Relaxed structures from a DFT study of Ag on Zr's site in HfZrO4 (P-1)

They can include metastable forms and reference structures, such as a clean host or a free molecule. Learned potentials proposed many of the starting structures, and made any amorphous part.

A periodic cell (AgHf12O48Zr11, charge -3), relaxed in r2SCAN with forces of up to 0.16 eV/Å left:
72
Lattice="-6.0065 5.1987 -5.2178 -6.0416 -5.2094 -5.2139 -3.3502 0.0228 10.493" pbc="T T T"
O -8.316 -0.911 -7.042
Ag -10.285 0.148 -6.673
Hf -7.343 -2.4 -6.299
Hf -7.373 2.821 -6.27
O -9.061 1.915 -5.985
O -6.251 -3.97 -5.157
O -11.015 -1.417 -5.144
O -6.26 1.257 -5.09
O -11.525 1.403 -4.915
O -8.093 -1.778 -4.369
O -8.067 3.487 -4.351
Hf -9.789 2.364 -4.152
Hf -9.845 -2.805 -4.105
Zr -6.905 -0.253 -3.665
Zr -12.027 -0.21 -3.68
O -8.631 0.855 -3.39
O -5.456 3.692 -2.772
O -5.266 -1.344 -2.698
O -6.044 -3.721 -2.634
O -10.431 -1.354 -2.636
O -10.924 1.327 -2.406
O -5.827 1.284 -2.449
O -7.612 -0.892 -1.755
O -2.461 -0.806 -1.78
O -12.76 -0.853 -1.741
O -7.627 4.358 -1.726
Zr -14.507 0.234 -1.481
Zr -9.349 0.216 -1.454
Zr -4.236 0.22 -1.486
Hf -6.411 -2.446 -1.073
Hf -6.437 2.84 -1.048
O -8.212 -3.434 -0.793
O -8.153 1.741 -0.768
O -3.057 1.768 -0.802
O -4.887 -1.258 -0.088
O -10.053 -1.262 -0.046
O -5.371 1.241 0.141
O -10.47 1.303 0.157
O -7.241 -1.695 0.827
O -7.276 3.513 0.844
O -12.36 -1.779 0.864
Hf -8.928 -2.795 1.121
Hf -8.932 2.401 1.129
Zr -6.026 -0.23 1.539
Zr -11.228 -0.207 1.607
Zr -0.841 -0.204 1.558
O -12.878 0.886 1.58
O -7.8 -4.338 1.813
O -2.674 0.822 1.79
O -7.747 0.9 1.83
O -9.422 -1.355 2.533
O -4.454 -1.369 2.52
O -9.559 3.88 2.519
O -10.097 -3.822 2.748
O -10.05 1.39 2.78
O -4.947 1.381 2.757
O -6.714 -0.822 3.485
Zr -8.495 0.221 3.738
Zr -3.337 0.238 3.717
Hf -5.577 -2.382 4.17
Hf -5.567 2.831 4.185
O -7.345 -3.369 4.357
O -7.295 1.758 4.432
O -4.011 -1.255 5.13
O -9.092 3.943 5.143
O -9.129 -1.262 5.185
O -4.48 1.295 5.359
O -6.322 -1.718 6.07
Hf -8.065 -2.823 6.362
Hf -8.059 2.386 6.357
Zr -5.14 -0.201 6.772
O -6.873 0.885 7.058

A periodic cell (AgHf12O48Zr11, charge -1), relaxed in r2SCAN with forces of up to 0.14 eV/Å left:
72
Lattice="-6.0065 5.1987 -5.2178 -6.0416 -5.2094 -5.2139 -3.3502 0.0228 10.493" pbc="T T T"
O -8.43 -0.79 -6.915
Hf -7.34 -2.416 -6.276
Hf -7.288 2.849 -6.302
Ag -9.954 0.154 -6.072
O -9.071 1.913 -6.057
O -10.963 -1.39 -5.278
O -6.272 -3.936 -5.147
O -11.352 1.253 -5.051
O -6.262 1.278 -5.097
O -8.114 -1.765 -4.381
O -8.068 3.482 -4.399
Hf -9.822 -2.862 -4.09
Hf -9.766 2.444 -4.085
Zr -6.898 -0.244 -3.677
Zr -12.069 -0.256 -3.642
O -8.634 0.872 -3.422
O -5.432 3.706 -2.76
O -10.46 -1.37 -2.687
O -5.282 -1.345 -2.691
O -6.016 -3.747 -2.595
O -5.827 1.276 -2.459
O -10.944 1.358 -2.452
O -7.636 -0.899 -1.771
O -2.456 -0.834 -1.777
O -12.758 -0.862 -1.728
O -7.643 4.323 -1.744
Zr -9.373 0.212 -1.486
Zr -4.227 0.203 -1.491
Zr -14.499 0.252 -1.471
Hf -6.446 -2.423 -1.11
Hf -6.456 2.804 -1.111
O -8.202 -3.454 -0.772
O -8.179 1.73 -0.787
O -3.046 1.759 -0.802
O -10.033 -1.272 -0.073
O -4.902 -1.292 -0.078
O -10.494 1.288 0.149
O -5.357 1.255 0.143
O -7.202 3.446 0.84
O -12.341 -1.773 0.883
O -7.208 -1.772 0.851
Hf -8.955 -2.793 1.126
Hf -8.931 2.387 1.115
Zr -6.04 -0.231 1.544
Zr -11.247 -0.163 1.582
Zr -0.808 -0.194 1.586
O -12.895 0.886 1.7
O -7.768 -4.328 1.812
O -2.65 0.828 1.806
O -7.775 0.859 1.811
O -4.449 -1.348 2.534
O -9.532 3.871 2.53
O -9.599 -1.347 2.565
O -10.073 -3.826 2.759
O -10.053 1.4 2.771
O -4.945 1.361 2.764
O -6.751 -0.853 3.472
Zr -8.498 0.227 3.747
Zr -3.342 0.231 3.734
Hf -5.59 -2.379 4.179
Hf -5.561 2.813 4.188
O -7.328 -3.402 4.412
O -7.294 1.754 4.439
O -4.003 -1.269 5.142
O -9.081 3.96 5.147
O -9.141 -1.254 5.182
O -4.479 1.29 5.371
O -6.323 -1.72 6.077
Hf -8.058 -2.831 6.398
Hf -8.04 2.391 6.372
Zr -5.139 -0.209 6.779
O -6.865 0.884 7.072

A periodic cell (AgHf12O48Zr11, charge -1, atomic moments summing to 1.9 μB), relaxed in r2SCAN with forces of up to 0.10 eV/Å left:
72
Lattice="-6.0065 5.1987 -5.2178 -6.0416 -5.2094 -5.2139 -3.3502 0.0228 10.493" pbc="T T T"
O -8.362 -0.87 -7.018
Ag -10.191 0.118 -6.873
Hf -7.346 -2.424 -6.283
Hf -7.381 2.791 -6.299
O -9.104 1.773 -5.998
O -10.956 -1.282 -5.254
O -6.273 -3.947 -5.112
O -6.256 1.26 -5.1
O -11.511 1.398 -4.934
O -8.098 -1.768 -4.383
O -8.105 3.446 -4.408
Hf -9.849 -2.789 -4.11
Hf -9.843 2.356 -4.118
Zr -12.032 -0.187 -3.675
Zr -6.924 -0.232 -3.677
O -8.647 0.864 -3.392
O -10.457 -1.352 -2.672
O -5.314 -1.349 -2.703
O -5.351 3.789 -2.732
O -5.91 -3.819 -2.539
O -5.827 1.35 -2.476
O -10.936 1.344 -2.411
O -7.623 -0.884 -1.761
O -2.498 -0.851 -1.781
O -7.643 4.327 -1.778
O -12.774 -0.866 -1.739
Zr -14.506 0.219 -1.463
Zr -9.341 0.226 -1.468
Zr -4.244 0.229 -1.499
Hf -6.433 -2.427 -1.054
Hf -6.439 2.85 -1.052
O -8.202 -3.456 -0.782
O -8.159 1.751 -0.761
O -3.06 1.773 -0.809
O -10.033 -1.272 -0.069
O -4.9 -1.248 -0.091
O -5.371 1.293 0.139
O -10.478 1.294 0.168
O -7.25 -1.701 0.831
O -7.22 3.499 0.838
O -12.353 -1.738 0.862
Hf -8.932 -2.816 1.12
Hf -8.916 2.408 1.131
Zr -6.03 -0.218 1.543
Zr -0.898 -0.22 1.533
Zr -11.124 -0.222 1.556
O -12.847 0.914 1.74
O -7.794 -4.325 1.842
O -7.752 0.899 1.84
O -2.653 0.861 1.787
O -9.518 -1.354 2.534
O -4.46 -1.359 2.523
O -9.565 3.861 2.54
O -10.092 -3.836 2.775
O -10.053 1.374 2.774
O -4.941 1.375 2.754
O -6.747 -0.86 3.476
Zr -3.353 0.236 3.719
Zr -8.486 0.231 3.752
Hf -5.58 -2.377 4.18
Hf -5.564 2.833 4.171
O -7.311 -3.439 4.458
O -7.285 1.754 4.453
O -4.01 -1.261 5.139
O -9.13 -1.272 5.175
O -9.131 3.93 5.157
O -4.479 1.294 5.369
O -6.329 -1.723 6.079
Hf -8.073 -2.787 6.374
Hf -8.037 2.394 6.351
Zr -5.138 -0.204 6.783
O -6.872 0.887 7.059

A periodic cell (AgHf12O48Zr11, charge -2, atomic moments summing to 1 μB), relaxed in r2SCAN with forces of up to 0.15 eV/Å left:
72
Lattice="-6.0065 5.1987 -5.2178 -6.0416 -5.2094 -5.2139 -3.3502 0.0228 10.493" pbc="T T T"
O -8.376 -0.867 -6.995
Hf -7.333 -2.413 -6.29
Ag -10.028 0.132 -6.25
Hf -7.324 2.844 -6.285
O -9.072 1.959 -6.037
O -11.006 -1.421 -5.201
O -6.261 -3.952 -5.142
O -6.262 1.268 -5.092
O -11.45 1.319 -5.004
O -8.104 -1.771 -4.379
O -8.056 3.477 -4.362
Hf -9.832 -2.839 -4.094
Hf -9.777 2.406 -4.122
Zr -6.901 -0.25 -3.669
Zr -12.05 -0.237 -3.661
O -8.636 0.859 -3.415
O -10.449 -1.365 -2.664
O -5.275 -1.349 -2.69
O -5.421 3.711 -2.745
O -6.001 -3.752 -2.596
O -5.83 1.286 -2.455
O -10.937 1.347 -2.437
O -7.626 -0.897 -1.762
O -2.446 -0.796 -1.767
O -12.756 -0.854 -1.728
O -7.632 4.339 -1.726
Zr -14.5 0.243 -1.472
Zr -9.362 0.211 -1.476
Zr -4.232 0.21 -1.488
Hf -6.425 -2.44 -1.091
Hf -6.451 2.815 -1.077
O -8.21 -3.442 -0.784
O -8.172 1.731 -0.775
O -3.054 1.768 -0.801
O -10.041 -1.269 -0.063
O -4.895 -1.275 -0.08
O -5.364 1.24 0.145
O -10.488 1.292 0.15
O -7.219 -1.745 0.846
O -12.346 -1.784 0.872
O -7.246 3.474 0.853
Hf -8.941 -2.797 1.124
Hf -8.936 2.391 1.126
Zr -6.032 -0.234 1.546
Zr -11.23 -0.19 1.585
Zr -0.812 -0.2 1.585
O -12.888 0.87 1.663
O -7.783 -4.333 1.815
O -2.652 0.829 1.802
O -7.763 0.873 1.821
O -9.505 -1.355 2.549
O -4.447 -1.362 2.526
O -9.546 3.871 2.532
O -10.082 -3.825 2.755
O -10.054 1.394 2.779
O -4.945 1.368 2.76
O -6.731 -0.839 3.487
Zr -8.497 0.224 3.746
Zr -3.339 0.232 3.726
Hf -5.581 -2.383 4.177
Hf -5.565 2.818 4.185
O -7.332 -3.391 4.397
O -7.298 1.759 4.436
O -4.006 -1.265 5.138
O -9.134 -1.26 5.186
O -9.078 3.954 5.157
O -4.479 1.29 5.367
O -6.315 -1.731 6.087
Hf -8.055 -2.837 6.394
Hf -8.05 2.392 6.371
Zr -5.139 -0.204 6.779
O -6.874 0.88 7.061

A periodic cell (AgHf12O48Zr11, atomic moments summing to 0.9 μB), relaxed in r2SCAN with forces of up to 0.17 eV/Å left:
72
Lattice="-6.0065 5.1987 -5.2178 -6.0416 -5.2094 -5.2139 -3.3502 0.0228 10.493" pbc="T T T"
O -8.425 -0.857 -7.01
Ag -10.173 0.089 -6.949
Hf -7.353 -2.444 -6.266
Hf -7.372 2.778 -6.317
O -9.109 1.761 -6
O -10.938 -1.22 -5.343
O -6.282 -3.936 -5.07
O -6.254 1.251 -5.108
O -11.514 1.411 -4.912
O -8.109 -1.764 -4.399
O -8.118 3.439 -4.431
Hf -9.841 -2.802 -4.111
Hf -9.85 2.347 -4.11
Zr -12.037 -0.18 -3.684
Zr -6.929 -0.241 -3.675
O -8.643 0.864 -3.392
O -5.369 3.746 -2.762
O -10.471 -1.361 -2.705
O -5.344 -1.4 -2.697
O -5.827 1.317 -2.48
O -5.791 -3.933 -2.435
O -10.934 1.336 -2.405
O -12.779 -0.883 -1.75
O -7.638 -0.909 -1.772
O -2.506 -0.874 -1.793
O -7.657 4.295 -1.805
Zr -14.502 0.203 -1.456
Zr -9.338 0.215 -1.476
Zr -4.242 0.216 -1.501
Hf -6.445 2.83 -1.073
Hf -6.441 -2.428 -1.02
O -8.188 -3.487 -0.764
O -8.156 1.734 -0.76
O -3.057 1.754 -0.808
O -10.031 -1.288 -0.083
O -4.913 -1.242 -0.086
O -5.363 1.31 0.14
O -10.475 1.28 0.172
O -7.272 -1.694 0.827
O -7.189 3.49 0.82
O -12.357 -1.734 0.855
Hf -8.939 -2.833 1.123
Hf -8.904 2.401 1.126
Zr -0.92 -0.261 1.517
Zr -11.101 -0.235 1.528
Zr -6.031 -0.218 1.545
O -12.846 0.901 1.784
O -7.751 0.894 1.847
O -2.625 0.886 1.802
O -7.792 -4.322 1.859
O -9.587 -1.364 2.55
O -4.462 -1.362 2.522
O -9.558 3.848 2.534
O -10.089 -3.853 2.796
O -10.057 1.357 2.768
O -4.933 1.359 2.755
O -6.766 -0.894 3.462
Zr -3.353 0.223 3.722
Zr -8.484 0.225 3.754
Hf -5.575 -2.386 4.176
Hf -5.566 2.826 4.158
O -7.295 -3.478 4.498
O -7.274 1.734 4.451
O -4.01 -1.275 5.137
O -9.14 3.922 5.145
O -9.128 -1.285 5.176
O -4.476 1.284 5.374
O -6.333 -1.733 6.076
Hf -8.029 2.365 6.337
Hf -8.064 -2.78 6.374
Zr -5.131 -0.215 6.784
O -6.87 0.871 7.061

A periodic cell (AgHf12O48Zr11, charge -2, atomic moments summing to 1 μB), relaxed in r2SCAN with forces of up to 0.12 eV/Å left:
72
Lattice="-6.0065 5.1987 -5.2178 -6.0416 -5.2094 -5.2139 -3.3502 0.0228 10.493" pbc="T T T"
O -8.37 -0.888 -7.012
Ag -10.184 0.092 -6.807
Hf -7.341 -2.428 -6.282
Hf -7.377 2.805 -6.28
O -9.066 1.871 -5.982
O -10.98 -1.354 -5.228
O -6.266 -3.955 -5.117
O -6.259 1.251 -5.093
O -11.506 1.379 -4.934
O -8.1 -1.783 -4.383
O -8.086 3.481 -4.371
Hf -9.853 -2.807 -4.11
Hf -9.802 2.355 -4.145
Zr -6.911 -0.258 -3.666
Zr -12.03 -0.209 -3.687
O -8.634 0.851 -3.394
O -5.466 3.672 -2.784
O -10.446 -1.361 -2.666
O -5.296 -1.383 -2.698
O -5.917 -3.833 -2.537
O -5.831 1.267 -2.452
O -10.933 1.326 -2.414
O -7.626 -0.914 -1.762
O -2.476 -0.834 -1.789
O -12.766 -0.868 -1.743
O -7.641 4.339 -1.737
Zr -14.506 0.215 -1.475
Zr -9.349 0.209 -1.471
Zr -4.239 0.209 -1.493
Hf -6.422 -2.453 -1.057
Hf -6.447 2.824 -1.063
O -8.209 -3.454 -0.781
O -8.16 1.731 -0.768
O -3.056 1.758 -0.806
O -10.045 -1.278 -0.064
O -4.901 -1.264 -0.092
O -5.368 1.26 0.142
O -10.477 1.285 0.157
O -7.247 -1.717 0.835
O -7.238 3.485 0.84
O -12.36 -1.766 0.864
Hf -8.936 -2.817 1.123
Hf -8.925 2.395 1.129
Zr -6.029 -0.235 1.54
Zr -11.17 -0.22 1.564
Zr -0.867 -0.227 1.551
O -12.849 0.891 1.67
O -7.796 -4.34 1.821
O -7.757 0.882 1.828
O -2.653 0.852 1.801
O -9.507 -1.362 2.541
O -4.461 -1.368 2.519
O -9.556 3.866 2.518
O -10.091 -3.837 2.767
O -10.052 1.376 2.776
O -4.952 1.372 2.752
O -6.743 -0.858 3.474
Zr -8.495 0.22 3.741
Zr -3.348 0.229 3.716
Hf -5.579 -2.39 4.165
Hf -5.57 2.824 4.171
O -7.328 -3.419 4.412
O -7.291 1.745 4.434
O -4.014 -1.272 5.129
O -9.103 3.938 5.14
O -9.131 -1.274 5.18
O -4.482 1.286 5.365
O -6.327 -1.729 6.068
Hf -8.053 2.371 6.349
Hf -8.058 -2.824 6.375
Zr -5.139 -0.215 6.774
O -6.874 0.876 7.057

A periodic cell (AgHf12O48Zr11, charge +1), relaxed in r2SCAN with forces of up to 0.49 eV/Å left:
72
Lattice="-6.0065 5.1987 -5.2178 -6.0416 -5.2094 -5.2139 -3.3502 0.0228 10.493" pbc="T T T"
O -8.477 -0.873 -6.989
O -9.211 1.717 -7.011
Hf -7.373 -2.444 -6.273
Ag -9.983 0.115 -6.146
O -10.938 -1.366 -5.238
O -6.281 -3.936 -5.142
O -11.255 1.291 -5.053
O -6.283 1.281 -5.109
O -8.177 3.319 -4.563
O -8.123 -1.764 -4.382
Hf -9.826 -2.868 -4.069
Hf -4.806 -2.763 -4.093
Hf -9.884 2.485 -3.944
Zr -6.947 -0.211 -3.678
Zr -12.048 -0.25 -3.62
O -8.701 0.868 -3.458
O -5.438 3.753 -2.763
O -10.466 -1.369 -2.659
O -5.326 -1.313 -2.686
O -5.967 -3.787 -2.626
O -5.832 1.297 -2.465
O -10.968 1.359 -2.389
O -12.8 -0.933 -1.78
O -7.655 -0.91 -1.783
O -2.482 -0.879 -1.803
O -7.703 4.25 -1.83
Zr -9.362 0.207 -1.467
Zr -4.235 0.213 -1.481
Zr -14.483 0.247 -1.446
Hf -6.437 -2.422 -1.117
Hf -6.452 2.819 -1.113
O -8.164 1.723 -0.781
O -3.043 1.728 -0.764
O -8.142 -3.52 -0.745
O -10.018 -1.283 -0.053
O -4.867 -1.32 -0.07
O -5.363 1.263 0.147
O -10.467 1.272 0.199
O -7.2 -1.742 0.799
O -7.215 3.518 0.789
O -12.404 -1.614 0.857
Hf -8.906 -2.816 1.126
Hf -8.893 2.399 1.114
Zr -6.055 -0.218 1.541
Zr -11.085 -0.234 1.586
Zr -0.868 -0.22 1.561
O -2.668 0.796 1.808
O -7.69 -4.247 1.915
O -7.726 0.899 1.851
O -12.595 1.294 2.09
O -9.585 -1.338 2.544
O -9.528 3.879 2.533
O -4.481 -1.336 2.592
O -10.039 -3.828 2.776
O -4.94 1.349 2.792
O -9.981 1.379 2.785
O -6.817 -0.967 3.425
Zr -8.454 0.231 3.779
Zr -3.346 0.227 3.759
Hf -10.583 2.885 4.12
Hf -5.559 2.821 4.199
Hf -5.615 -2.38 4.264
O -7.258 1.718 4.508
O -7.21 -3.613 4.704
O -9.133 3.952 5.139
O -9.155 -1.277 5.185
O -4.032 -1.278 5.167
O -4.453 1.31 5.393
O -6.418 -1.595 6.041
Hf -8.046 2.405 6.391
Zr -5.151 -0.182 6.786
O -6.828 0.973 7.134

A periodic cell (AgHf24O96Zr23, charge +1), relaxed in r2SCAN with forces of up to 0.11 eV/Å left:
144
Lattice="4.2063 -10.4216 -5.2528 -4.2767 -10.3946 5.2606 -6.9153 -0.0147 -10.4522" pbc="T T T"
Zr -3.633 -10.655 -14.191
O -2.454 -9.13 -12.927
O -4.326 -11.308 -12.293
O -4.316 -6.099 -12.263
Ag -0.838 -10.316 -12.229
Hf -3.158 -12.784 -11.544
Hf -3.13 -7.626 -11.507
O -4.875 -13.879 -11.267
O -4.871 -8.681 -11.263
O -6.739 -16.9 -10.566
O -6.718 -11.695 -10.572
O -1.59 -11.574 -10.632
O -6.724 -6.493 -10.571
O -6.69 -1.287 -10.558
O -2.189 -8.997 -10.198
O -3.937 -17.356 -9.655
O -3.882 -12.149 -9.657
O -3.942 -6.902 -9.66
Hf -5.678 -18.381 -9.367
Hf -5.624 -13.225 -9.374
Hf -0.541 -8.074 -9.378
Hf -5.634 -8.01 -9.37
Hf -5.561 -2.84 -9.409
Zr -2.717 -10.577 -8.956
Zr -7.883 -15.835 -8.915
Zr -2.732 -15.829 -8.949
Zr -7.85 -10.632 -8.93
Zr -7.844 -5.424 -8.936
Zr -2.696 -5.438 -8.947
O -4.466 -14.745 -8.666
O 0.681 -9.552 -8.672
O -4.477 -9.529 -8.659
O -4.419 -4.323 -8.656
O -6.263 -11.766 -7.954
O -1.142 -11.771 -7.991
O -1.131 -6.588 -7.967
O -6.257 -6.539 -7.951
O -6.31 -16.991 -7.94
O -6.151 -1.361 -7.942
O -6.763 -14.261 -7.721
O -1.644 -14.265 -7.739
O -1.61 -9.074 -7.685
O -6.768 -9.037 -7.716
O -6.739 -3.804 -7.738
O -3.471 -16.514 -7.047
O -8.569 -11.287 -7.009
O -3.438 -11.277 -7.023
O 1.697 -11.299 -7.045
O -8.57 -6.085 -7.012
O -3.423 -6.066 -7.014
Zr -5.158 -10.175 -6.76
Zr -0.031 -10.198 -6.75
Zr -5.188 -15.396 -6.737
Zr -5.154 -4.969 -6.748
Hf -2.305 -18.036 -6.351
Hf -7.388 -12.798 -6.315
Hf -2.277 -12.795 -6.336
Hf -7.384 -7.578 -6.305
Hf -2.253 -7.592 -6.312
O -4.097 -19.148 -6.058
O -9.107 -13.872 -6.017
O -3.989 -13.885 -6.035
O -9.086 -8.693 -5.965
O -3.978 -8.654 -6.033
O 1.163 -8.682 -6.041
O -3.963 -3.436 -6.044
O -0.746 -16.917 -5.369
O -0.71 -11.701 -5.357
O -5.856 -16.864 -5.323
O -5.807 -11.689 -5.343
O -5.826 -6.464 -5.333
O -0.681 -6.482 -5.346
O -1.187 -14.356 -5.124
O -6.314 -14.32 -5.096
O -6.289 -9.123 -5.11
O -1.159 -9.131 -5.101
O -6.27 -3.884 -5.11
O -1.148 -3.929 -5.123
O -3.084 -17.401 -4.487
O 2.121 -6.936 -4.455
O -3.024 -12.159 -4.419
O 2.104 -12.158 -4.444
O -8.14 -12.118 -4.411
O -3 -6.944 -4.412
O -2.971 -1.753 -4.417
Hf 0.373 -13.235 -4.157
Hf -4.727 -13.246 -4.138
Hf -4.714 -8.009 -4.135
Hf 0.405 -8.016 -4.149
Hf -4.699 -2.796 -4.131
Zr -1.863 -15.871 -3.738
Zr -6.873 -10.642 -3.746
Zr -1.83 -10.634 -3.712
Zr -1.811 -5.424 -3.7
O -3.584 -14.769 -3.443
O 1.555 -14.732 -3.443
O -8.656 -9.501 -3.433
O -3.567 -9.539 -3.427
O 1.595 -9.519 -3.442
O -3.55 -4.321 -3.435
O -0.269 -16.971 -2.745
O -5.391 -11.769 -2.711
O -0.245 -11.769 -2.74
O -5.367 -6.562 -2.72
O -0.229 -6.56 -2.734
O -0.762 -19.464 -2.486
O -5.866 -14.26 -2.473
O -0.764 -14.264 -2.51
O -5.858 -9.055 -2.497
O -0.721 -9.056 -2.496
O -0.713 -3.848 -2.508
O -2.581 -16.516 -1.822
O -2.552 -11.286 -1.791
O -7.571 -11.236 -1.783
O -2.54 -6.077 -1.794
Zr -4.286 -15.399 -1.506
Zr 0.829 -15.375 -1.532
Zr -4.271 -10.182 -1.494
Zr 0.855 -10.181 -1.521
Zr -4.271 -4.978 -1.507
Zr 0.877 -4.994 -1.532
Hf -1.405 -18.002 -1.084
Hf -1.379 -12.798 -1.087
Hf -1.367 -7.589 -1.087
Hf -1.346 -2.392 -1.09
Hf -6.489 -12.839 -1.023
O -3.1 -13.877 -0.798
O -3.083 -8.668 -0.793
O -3.068 -3.465 -0.8
O -4.931 -11.684 -0.09
O -0.309 -19.517 0.146
O -0.282 -14.325 0.113
O -5.412 -9.125 0.13
O -0.28 -9.12 0.114
O -0.24 -3.924 0.101
O -2.126 -12.139 0.814
O -2.127 -6.927 0.81
Hf -3.844 -13.206 1.111
Hf -3.838 -8.013 1.103
Zr -6.072 -10.614 1.55
O -2.684 -14.723 1.813
O -2.663 -9.514 1.824
O -4.475 -11.752 2.531
Zr -3.383 -10.178 3.738

A periodic cell (AgHf24O96Zr23, charge +1), relaxed in r2SCAN with forces of up to 0.22 eV/Å left:
144
Lattice="4.2063 -10.4216 -5.2528 -4.2767 -10.3946 5.2606 -6.9153 -0.0147 -10.4522" pbc="T T T"
Zr -3.563 -10.633 -14.149
O -2.602 -8.965 -13.132
O -4.357 -11.31 -12.266
O -4.309 -6.118 -12.275
Hf -3.169 -12.815 -11.61
Hf -3.116 -7.64 -11.625
Ag -0.65 -10.312 -11.438
O -4.877 -13.918 -11.274
O -4.829 -8.703 -11.262
O -6.757 -16.916 -10.584
O -6.724 -11.704 -10.568
O -6.694 -6.5 -10.563
O -6.683 -1.284 -10.586
O -1.613 -11.788 -10.529
O -1.929 -9.137 -10.348
O -4.004 -17.25 -9.723
O -3.915 -12.155 -9.678
O -3.857 -6.981 -9.664
Hf -5.75 -18.37 -9.375
Hf -5.632 -13.234 -9.376
Hf -5.596 -8.032 -9.369
Hf -5.624 -2.817 -9.359
Hf -0.557 -7.946 -9.247
Zr -2.756 -15.839 -8.965
Zr -2.74 -5.427 -8.952
Zr -7.892 -15.825 -8.931
Zr -2.739 -10.678 -8.914
Zr -7.839 -10.642 -8.931
Zr -7.824 -5.459 -8.932
O 0.637 -9.545 -8.767
O -4.446 -14.704 -8.633
O -4.424 -9.539 -8.648
O -4.422 -4.315 -8.649
O -6.273 -16.897 -7.959
O -6.255 -11.764 -7.954
O -1.134 -11.784 -7.957
O -6.335 -1.463 -7.993
O -6.24 -6.584 -7.95
O -1.137 -6.555 -7.929
O -1.618 -14.275 -7.73
O -6.774 -14.244 -7.719
O -6.744 -9.07 -7.708
O -1.638 -9.053 -7.706
O -6.749 -3.925 -7.705
O -4.144 -19.114 -7.052
O -3.443 -16.511 -7.05
O 1.684 -11.284 -7.073
O -8.61 -6.184 -7.063
O -8.584 -11.323 -7.043
O -3.444 -11.316 -7.026
O -3.431 -6.098 -7.03
Zr -0.043 -10.213 -6.764
Zr -5.188 -15.393 -6.746
Zr -5.176 -10.198 -6.741
Zr -5.164 -5.006 -6.733
Hf -7.411 -12.797 -6.306
Hf -2.258 -12.824 -6.31
Hf -7.4 -7.611 -6.277
Hf -2.265 -7.596 -6.282
O 1.142 -8.682 -6.083
O -9.104 -13.886 -5.993
O -3.977 -13.899 -6.021
O -3.967 -8.688 -6.024
O -3.947 -3.496 -6.014
O -9.018 -8.825 -5.821
O -0.726 -16.907 -5.379
O -0.699 -11.701 -5.353
O -5.814 -16.932 -5.329
O -5.824 -11.716 -5.328
O -5.828 -6.517 -5.33
O -0.679 -6.481 -5.343
O -1.17 -14.359 -5.12
O -6.316 -14.348 -5.099
O -6.278 -9.161 -5.089
O -1.155 -9.143 -5.115
O -6.271 -3.938 -5.101
O -1.134 -3.926 -5.108
O -3.106 -17.479 -4.583
O 2.104 -12.138 -4.459
O 2.115 -6.933 -4.482
O -3.014 -12.178 -4.413
O -8.2 -12.046 -4.406
O -2.995 -6.951 -4.408
O -3 -1.748 -4.426
Hf 0.412 -13.229 -4.152
Hf 0.417 -8.038 -4.154
Hf -4.726 -13.256 -4.142
Hf -4.697 -8.043 -4.141
Hf -4.698 -2.857 -4.111
Zr -1.865 -15.871 -3.745
Zr -6.889 -10.668 -3.691
Zr -1.807 -10.649 -3.713
Zr -1.776 -5.436 -3.696
O -3.587 -14.794 -3.452
O 1.563 -9.543 -3.452
O 1.571 -14.744 -3.444
O -3.534 -9.562 -3.438
O -3.512 -4.344 -3.418
O -8.392 -9.123 -3.183
O -0.287 -16.987 -2.765
O -5.387 -11.776 -2.726
O -0.237 -11.793 -2.73
O -5.337 -6.558 -2.73
O -0.207 -6.574 -2.729
O -0.771 -19.473 -2.536
O -5.859 -14.264 -2.47
O -0.767 -14.298 -2.515
O -5.783 -9.053 -2.501
O -0.738 -9.064 -2.497
O -0.702 -3.849 -2.493
O -2.611 -16.547 -1.868
O -7.622 -11.279 -1.766
O -2.542 -11.308 -1.799
O -2.518 -6.09 -1.791
Zr -4.283 -15.381 -1.486
Zr 0.838 -15.399 -1.547
Zr -4.246 -10.204 -1.505
Zr 0.863 -10.185 -1.531
Zr -4.225 -4.963 -1.509
Zr 0.882 -4.98 -1.514
Hf -6.382 -7.554 -1.17
Hf -1.415 -18.023 -1.111
Hf -1.364 -12.809 -1.091
Hf -1.347 -7.6 -1.085
Hf -1.342 -2.367 -1.08
Hf -6.507 -12.835 -1.035
O -3.086 -13.889 -0.793
O -3.076 -8.687 -0.791
O -3.059 -3.451 -0.805
O -4.941 -11.687 -0.095
O -0.319 -19.528 0.047
O -0.285 -14.336 0.109
O -5.434 -9.119 0.094
O -0.252 -9.122 0.118
O -0.251 -3.92 0.117
O -2.137 -12.127 0.797
O -2.128 -6.934 0.784
Hf -3.845 -13.2 1.116
Hf -3.825 -8.027 1.094
Zr -6.081 -10.615 1.53
O -2.68 -14.712 1.826
O -2.63 -9.479 1.853
O -4.489 -11.746 2.515
Zr -3.385 -10.184 3.731
